Cl-terminated Si(001)-(2×1) with rebonded SB steps, reaction PH3(g) + Cl* → PH2* + HCl(g) (exchange with a surface group; the two bonds swap partners) at a surface Si atom that is rebonded to a step, slab model with a 4.73 nm² lateral cell
functional: RPBE//r²SCAN+rVV10
remark: not checked against measurements; a higher saddle may lie on the way; the saddle covers only a later part of the step; the saddle covers only part of the step
reverse barrier from the adsorbed products: 0.15 eV

wurtzite aluminium nitride (P63mc), gallium–vacancy complex (Ga_{Al}–V_{Al}), charge -2, spin 1/2, about Cs symmetry, nucleus: Al with 4 N at 1.80 to 1.93 Å, 3.8 Å from the atom with the most spin, mean of 2 alike
functional: r²SCAN on HSE06 geometries
quadrupole coupling constant CQ(²⁷Al): -8.48 MHz
∫(ρ↑ − ρ↓) dV over the atom's Voronoi cell: 0.000 electrons

adsorbed 2-atom Sb cluster on hydroxylated monoclinic-phase HfO2(-111) carrying 2.3 terminal and 2.3 bridging OH per nm², adsorbed without reacting with the surface
functional: HSE06+D3(BJ)//r²SCAN+rVV10
remark: the same calculation in r2SCAN+rVV10 missed its lab check
total energy difference, heaped or upright configuration minus flat-lying configuration: 0.64 eV

adsorbed tungsten cluster of 3 atoms on clean α-MoO3(010)
functional: r²SCAN+rVV10
remark: this method missed its lab check; reactions weren't searched for, so a lower one may exist
ΔE (surface-bond-breaking vs lowest-energy intact configuration): -0.51 eV

amorphous Ga-Zn-O with Ga:Zn = 2:1, O atom (bonded to 1 Ga and 3 Zn; 3.17 Å from the defect) at interstitial H (charge -1; as a hydroxyl; nearest metals Zn at 2.3 Å, Ga at 2.5 Å, Ga at 3.1 Å, Zn at 3.4 Å and Ga at 3.4 Å)
functional: r²SCAN
remark: not checked against measurements; a learned potential made the glass; metals trap two of the electrons; without the cell's charged background, about 0.2 eV higher per unit of positive charge; with the core hole its sign may differ
initial-state O 1s core-level binding energy shift relative to the O average in the defect-free film: 0.48 eV
O 1s binding energy shift in the initial-state approximation, relative to the same atom without the defect: 0.00 eV

initially bare Nb(110), after adsorbing 3.3 H per nm², 0.92 nm² cell
functional: r²SCAN+rVV10
remark: from a provisional projection
ICOHP_avg,before of retained Nb–Nb back bonds for surface Nb that ends up bonded to 1 added H: -2.13 eV
⟨ICOHP⟩ of intact Nb–Nb backbonds, after modification, surface Nb with 1 added H: -2.03 eV

(101)-oriented α-cristobalite SiO2 with 4.9 single surface silanol groups per square nanometer, etch step (*O)3Si(CH3) + HCl(g) → (*O)3SiCl + CH4(g) (HCl replacing CH3), simulation box with 1.63 nm² in-plane area
functional: r²SCAN+rVV10
remark: not checked against measurements
pre-reaction adsorption energy (negative = favorable): -0.48 eV

Mg at the Σ9 symmetric tilt grain boundary with [1-10] tilt axis and (114) habit plane in fcc Rh, areal solute density 1/1.23 nm⁻²
functional: r²SCAN
remark: only its sign was checked against measurements; the host has moments that may be an artifact; the fracture surfaces are metastable
Δ(2γ_int) per solute atom in the Rice-Wang model, solute in the as-cleaved position (negative = embrittling): 0.22 eV
change in ideal work of separation per area, solute remaining where cleavage leaves it: 0.03 J/m²

pristine (001) facet of anatase TiO2, etch step *TiBr3 + HBr(g) → *TiBr3-Br + H (on 1 O), where Br is shared with Ti (HBr splitting its H-Br bond; once the site has reacted with 3 HBr), periodic surface cell, 1.28 nm² in area
functional: RPBE//r²SCAN+rVV10
remark: not checked against measurements; a higher saddle may lie on the way; the saddle covers only a later part of the step; the surface is metastable, as it has a lower form
activation barrier from an intermediate: 1.41 eV
relative energy of the transition state, with the separated reactants as zero: 0.95 eV

SiBr2Cl_ad → SiBrCl_ad + Br_ad on the (010) facet of ScSi terminated by both Sc and Si (axis lengths c < a < b)
functional: harmonic transition-state theory on RPBE//rev-vdW-DF2
remark: the saddle has no imaginary mode on a rigid slab; the barrier may be too low, as DFT didn't follow the whole path
log₁₀ of the forward rate constant kf (s⁻¹) at 200 °C: 12.1
log₁₀ of the forward rate constant kf (s⁻¹) at 300 °C: 12.2
log₁₀ of the forward rate constant kf (s⁻¹) at 400 °C: 12.2
log10 of the reverse rate coefficient in s⁻¹ per surface site at 300 °C, for unit coverages of the reacting species: 1.3

c-indium sesquioxide, magnesium–vacancy complex (Mg_{In}–V_{O}), In sublattice position coordinated by 6 O atoms, mean separation 2.19 Å, total spin magnetization 1 μB (charge state +2), 0 μB (charge state +1), metastable state of the +1 defect
functional: HISS
remark: such values missed their lab check
effective mode energy in charge state +2, one-dimensional +2/+1 configuration coordinate: 29 meV
reorganisation energy λ for q = +1, starting at the q = +2 equilibrium geometry: 1.57 eV
S (q = +1, from the q = +2 geometry): 39
effective mode energy in charge state +1, one-dimensional +2/+1 configuration coordinate: 37 meV
emission linewidth at 0 K for electron capture by the +2 charge state: 0.56 eV

aqueous cleavage of the Ge-Si bond of Ge(OH)2-Si on an edge of a ten-atom cage cut from silicon and capped with H, as on a (100) face, with Si elsewhere (a cluster model of SiGe) by HF, 3 added explicit waters, c(etchant) = 1 mol/L, along the associative path
functional: LC-ωPBE-D3(BJ)/SMD//B3LYP-D4
remark: this method missed its lab check; ωB97M-V's barriers for Ge and SiGe are far above those from measured etch rates
Gibbs energy of activation at 25 °C taken as the largest increase from the reactants or any preceding minimum: 149.4 kJ mol⁻¹
log10 of the Eyring rate constant per bond (s⁻¹) at 25 °C and 1 M etchant: -13.4

MoOF4 + SiHCl3 → MoO(SiCl3)F3 + HF (silylation, gas phase)
functional: transition-state theory with Eckart tunneling on CCSD(T)//ωB97X-D3(BJ) (ωB97X-V for some structures)
remark: not checked against measurements; its basis overbinds saddles with such heavy atoms, so the barrier is probably too low
log₁₀ of the rate coefficient in cm³ molecule⁻¹ s⁻¹ at 100 °C in the high-pressure limit: -41.9
log₁₀ of the rate coefficient in cm³ molecule⁻¹ s⁻¹ at 200 °C in the high-pressure limit: -36.2
log₁₀ of the rate coefficient in cm³ molecule⁻¹ s⁻¹ at 300 °C in the high-pressure limit: -32.4
log₁₀ of the rate coefficient in cm³ molecule⁻¹ s⁻¹ at 400 °C in the high-pressure limit: -29.7

a Ga dangling bond (backed by three As) near the interface of Al2O3 on In0.5Ga0.5As(110), 1.2 Å into the In0.5Ga0.5As from interface 1, the upper (110) face of In0.5Ga0.5As against Al2O3, total charge +1, reaction: Ga-H + H in a bond of the channel → bare Ga + H2
functional: HISS
remark: one path at one site in one model; the bonds that change differ from those named; the reactants have a lower arrangement; not checked against measurements
E_initial w.r.t. isolated dangling bond (q = 0) + H2(g) + hole at the In0.5Ga0.5As VB edge: -0.55 eV

Cl diffusing along the (10-11)[1-210] STGB of hcp Ru
functional: r²SCAN
remark: this method missed its lab check
segregation energy referenced to the solute's lowest-energy site in bulk Ru (negative values favor segregation): -0.69 eV

wurtzite ZnO with Na on 8.33% of the cation sites and compensating vacancies on 4.17% of the O sites, stress-free, one quasi-random Zn44Na4O46 cell
functional: r²SCAN+rVV10
cell volume per cation: 24.05 Å^3
ratio of lattice constants c/a: 1.608
u_avg (wurtzite internal parameter): 0.3847

4H-carborundum, magnesium–phosphorus complex (Mg_{Si}–P_{Si}), 4H polytype, charge 0, spin 1/2, on the quasi-cubic site of Si and the quasi-cubic site of Si, about C1 symmetry, nucleus: C with 4 Si at 1.88 to 1.90 Å, 2.88 Å from the atom with the most spin
functional: HSE
¹³C hyperfine tensor eigenvalue with the smallest absolute value: 10.3 MHz
intermediate-magnitude principal value of the ¹³C hyperfine tensor: 10.5 MHz
A(¹³C) principal value (largest in magnitude): 28.9 MHz
core-polarization correction to the ¹³C Fermi-contact hyperfine coupling: -6.54 MHz

amorphous Ga-Zn oxide (Ga:Zn = 1:1), Zn atom (bonded to 4 O; 3.95 Å from the defect) at interstitial H (charge +1; as a hydroxyl; nearest metals Zn at 2.4 Å, Zn at 2.4 Å, Zn at 2.6 Å, Ga at 2.7 Å and Zn at 2.7 Å)
functional: LAK on r²SCAN geometries
remark: such values missed their lab check; a learned potential made the glass; includes a lasting rearrangement of the glass
zinc-67 quadrupolar coupling C_Q: 24.9 MHz

hydroxylated α-Al2O3(0001), with 15.3 bridging OH per nm², C atom (bonded to 3 H and C; one of 2 alike) of intact adsorbed Mg(EtCp)2, coverage 0.73 per nm²
functional: PBEsol ΔSCF on r²SCAN+rVV10 geometries
remark: its lab check passed, but had no case like this; partly dissociated, with a bond stretched by over 18%
C 1s binding energy (referenced to the vacuum level of the adsorbate-free surface, calibrated to one measured line): 288.23 eV

LaAlO3 with an amorphous structure, one N2 molecule, most stable site in a single supercell, center 2.39 Å from the nearest unperturbed host atom, shortest guest–host distance d(N–Al) = 2.25 Å, static
functional: r²SCAN+rVV10
remark: a learned potential made the glass; bonds of the glass change
molecular Bader charge: -0.13 e
molecular bond length d: 1.113 angstrom
maximum displacement d_max of any glass atom: 2.03 angstrom
ΔE_strain of the amorphous host: 0.47 eV
residual deformation energy of the host after guest removal: 0.18 eV

TaTiN2 (I41/amd), germanium interstitial migration, ordered alloy
functional: r²SCAN
QB(Ge, TS) from Bader charge analysis: 0.04 e
magnetic moment of Ge at the transition state: 0 μ_B
defect relaxation volume in the saddle-point configuration: 27.2 Å^3
minimum Ge-N distance at the transition state: 1.82 angstrom
minimum Ge-Ti distance at the transition state: 2.21 angstrom

α-gallium(III) nitride, iron–nitrogen complex (Fe_{Ga}–N_{i}), charge -1, spin 3/2, about Cs symmetry, nucleus: Ga with 5 N at 1.92 to 2.03 Å, 3.17 Å from the atom with the most spin
functional: HSE
remark: the isotropic part lacks core polarization
⁶⁹Ga isotropic hyperfine coupling: 14.6 MHz
dipolar hyperfine coupling T(⁶⁹Ga) (A∥ = A_iso + 2T): 0.97 MHz

Cl_O-doped cubic SrTiO3 (Pm-3m) at 4.17% O-site occupancy (2.1×10^21 cm^-3), regularly spaced neutral dopants, constrained to the pristine r2SCAN cell, no SO coupling
functional: r²SCAN
remark: not checked against measurements; forms that distort the whole host were lower
change in VBM energy due to doping, with the host atom cores as reference: -0.065 eV
retained spectral weight at the valence band maximum (VBM): 96 %
Cl character of the VBM: 3.4 %
EC(doped) − EC(undoped) with the host cores aligned: 0.060 eV
Bloch spectral weight of the CB edge: 89 %
fraction of the conduction band edge state on chlorine: 1.0 %

the aqueous cleavage of the Si-O bond of Si(OH)3-OSi(OH)3 (a cluster model of SiO2) by HF, 4 further explicit waters, etchant at 1 mol/L, associative path
functional: ωB97M-V/SMD//B3LYP-D4
remark: this method missed its lab check
relative Gibbs energy of the post-reaction complex (25 °C, separated reactants as zero): 4.2 kJ mol⁻¹